Boltzmann equation in r²SCAN+rVV10 predicts that Ag<sub>2</sub>MgSiSe<sub>4</sub> [I-4] has a fractional contribution of intermode tunnelling to κ<sub>ph</sub> at T = 300 K from the phonon Boltzmann equation in r2SCAN of 35.08 %, a lattice thermal conductivity anisotropy ratio κ<sub>max</sub>/κ<sub>min</sub> at 300 K (BTE, r2SCAN) of 1.08, a lattice thermal conductivity along the least conductive direction at 300 K (BTE, r2SCAN) of 0.42 W/mK, an average phonon broadening relative to mode frequency at 300 K from the BTE with the r2SCAN functional of 6.65 % and an orientation-averaged phonon thermal conductivity at 300 K from r²SCAN Boltzmann transport calculations of 0.45 W/mK. Boltzmann equation in r²SCAN gives Ca<sub>2</sub>VN<sub>3</sub> [C2/c] a fractional contribution of intermode tunnelling to κ<sub>ph</sub> at T = 300 K from the phonon Boltzmann equation in r2SCAN of 17.51 %, a lattice thermal conductivity anisotropy ratio κ<sub>max</sub>/κ<sub>min</sub> at 300 K (BTE, r2SCAN) of 1.08, a lattice thermal conductivity along the least conductive direction at 300 K (BTE, r2SCAN) of 3.24 W/mK, an average phonon broadening relative to mode frequency at 300 K from the BTE with the r2SCAN functional of 2.31 % and a mean phonon thermal conductivity at 300 K calculated with the r2SCAN functional of 3.34 W/mK. Boltzmann equation in r²SCAN predicts that Ga<sub>2</sub>Sn<sub>2</sub>Se<sub>5</sub> [Pna2<sub>1</sub>] has a fractional contribution of intermode tunnelling to κ<sub>ph</sub> at T = 300 K from the phonon Boltzmann equation in r2SCAN of 14.12 %, a r2SCAN anisotropy ratio (max/min) of the lattice thermal conductivity κ<sub>L</sub> at 300 K of 1.21, a smallest principal value of the lattice thermal conductivity tensor at 300 K calculated with the r²SCAN functional of 0.93 W/mK, a mean fractional phonon linewidth ⟨Γ/ω⟩ at T = 300 K from r²SCAN of 2.1 % and an orientation-averaged phonon thermal conductivity at 300 K from r²SCAN Boltzmann transport calculations of 1.01 W/mK. Boltzmann equation in r²SCAN+rVV10 gives BaAg2SnS4 [I222] a fractional contribution of intermode tunnelling to κ<sub>ph</sub> at T = 300 K from the phonon Boltzmann equation in r2SCAN of 16.68 %, a lattice thermal conductivity anisotropy ratio κ<sub>max</sub>/κ<sub>min</sub> at 300 K (BTE, r2SCAN) of 1.50, a lattice thermal conductivity along the least conductive direction at 300 K (BTE, r2SCAN) of 0.68 W/mK, an average phonon broadening relative to mode frequency at 300 K from the BTE with the r2SCAN functional of 6.47 % and an orientation-averaged phonon thermal conductivity at 300 K from r²SCAN Boltzmann transport calculations of 0.83 W/mK. Boltzmann equation in r²SCAN predicts that ilmenite cadmium metastannate [R-3] has a fractional contribution of intermode tunnelling to κ<sub>ph</sub> at T = 300 K from the phonon Boltzmann equation in r2SCAN of 2.85 %, a lattice thermal conductivity anisotropy ratio κ<sub>max</sub>/κ<sub>min</sub> at 300 K (BTE, r2SCAN) of 1.46, a lattice thermal conductivity along the least conductive direction at 300 K (BTE, r2SCAN) of 6.38 W/mK, an average phonon broadening relative to mode frequency at 300 K from the BTE with the r2SCAN functional of 1.71 % and a mean phonon thermal conductivity at 300 K calculated with the r2SCAN functional of 8.3 W/mK. Boltzmann equation in r²SCAN gives NaAg<sub>3</sub>HfTe<sub>4</sub> [P-43m] a fractional contribution of intermode tunnelling to κ<sub>ph</sub> at T = 300 K from the phonon Boltzmann equation in r2SCAN of 11.68 %, a lattice thermal conductivity anisotropy ratio κ<sub>max</sub>/κ<sub>min</sub> at 300 K (BTE, r2SCAN) of 1.00, a lattice thermal conductivity along the least conductive direction at 300 K (BTE, r2SCAN) of 0.81 W/mK, an average phonon broadening relative to mode frequency at 300 K from the BTE with the r2SCAN functional of 5.22 % and a mean phonon thermal conductivity at 300 K calculated with the r2SCAN functional of 0.814 W/mK. Boltzmann equation in r²SCAN predicts that delafossite CuAlO2 [R-3m] has a fractional contribution of intermode tunnelling to κ<sub>ph</sub> at T = 300 K from the phonon Boltzmann equation in r2SCAN of 0.00 %, an average phonon broadening relative to mode frequency at 300 K from the BTE with the r2SCAN functional of 1.80 % and a mean phonon thermal conductivity at 300 K calculated with the r2SCAN functional of 62.43 W/mK. Measurements on it find a thermal conductivity of 3.5 W/(m K) (delafossite, 298 K). Boltzmann equation in r²SCAN predicts that chalcopyrite silver aluminum telluride has a fractional contribution of intermode tunnelling to κ<sub>ph</sub> at T = 300 K from the phonon Boltzmann equation in r2SCAN of 4.89 %, a lattice thermal conductivity anisotropy ratio κ<sub>max</sub>/κ<sub>min</sub> at 300 K (BTE, r2SCAN) of 1.05, a lattice thermal conductivity along the least conductive direction at 300 K (BTE, r2SCAN) of 1.59 W/mK, an average phonon broadening relative to mode frequency at 300 K from the BTE with the r2SCAN functional of 2.55 % and a mean phonon thermal conductivity at 300 K calculated with the r2SCAN functional of 1.6 W/mK. Boltzmann equation in r²SCAN+rVV10 predicts that ilmenite-type zinc metatitanate has a fractional contribution of intermode tunnelling to κ<sub>ph</sub> at T = 300 K from the phonon Boltzmann equation in r2SCAN of 7.79 %, a lattice thermal conductivity anisotropy ratio κ<sub>max</sub>/κ<sub>min</sub> at 300 K (BTE, r2SCAN) of 1.19, a lattice thermal conductivity along the least conductive direction at 300 K (BTE, r2SCAN) of 6.05 W/mK, an average phonon broadening relative to mode frequency at 300 K from the BTE with the r2SCAN functional of 2.93 % and a direction-averaged lattice thermal conductivity κ<sub>L</sub> at 300 K from dispersion-corrected r2SCAN of 6.8 W/mK. Boltzmann equation in r²SCAN gives HoAsO4 [I41/amd] a fractional contribution of intermode tunnelling to κ<sub>ph</sub> at T = 300 K from the phonon Boltzmann equation in r2SCAN of 3.00 %, a lattice thermal conductivity anisotropy ratio κ<sub>max</sub>/κ<sub>min</sub> at 300 K (BTE, r2SCAN) of 1.28, a lattice thermal conductivity along the least conductive direction at 300 K (BTE, r2SCAN) of 10.16 W/mK, an average phonon broadening relative to mode frequency at 300 K from the BTE with the r2SCAN functional of 1.30 % and a mean phonon thermal conductivity at 300 K calculated with the r2SCAN functional of 11.1 W/mK. Boltzmann equation in r²SCAN+rVV10 gives chalcopyrite cadmium silicon phosphide a fractional contribution of intermode tunnelling to κ<sub>ph</sub> at T = 300 K from the phonon Boltzmann equation in r2SCAN of 0.73 %, a lattice thermal conductivity anisotropy ratio κ<sub>max</sub>/κ<sub>min</sub> at 300 K (BTE, r2SCAN) of 1.10, a lattice thermal conductivity along the least conductive direction at 300 K (BTE, r2SCAN) of 12.07 W/mK, an average phonon broadening relative to mode frequency at 300 K from the BTE with the r2SCAN functional of 0.82 % and a direction-averaged lattice thermal conductivity κ<sub>L</sub> at 300 K from dispersion-corrected r2SCAN of 12.8 W/mK. Experimentally, it has a thermal conductivity of 13.6 W/(m K) (chalcopyrite, single crystal). Boltzmann equation in r²SCAN+rVV10 predicts that CBTS [P3<sub>1</sub>21] has a fractional contribution of intermode tunnelling to κ<sub>ph</sub> at T = 300 K from the phonon Boltzmann equation in r2SCAN of 9.45 %, a lattice thermal conductivity anisotropy ratio κ<sub>max</sub>/κ<sub>min</sub> at 300 K (BTE, r2SCAN) of 1.03, a lattice thermal conductivity along the least conductive direction at 300 K (BTE, r2SCAN) of 2.06 W/mK, an average phonon broadening relative to mode frequency at 300 K from the BTE with the r2SCAN functional of 3.85 % and an orientation-averaged phonon thermal conductivity at 300 K from r²SCAN Boltzmann transport calculations of 2.10 W/mK.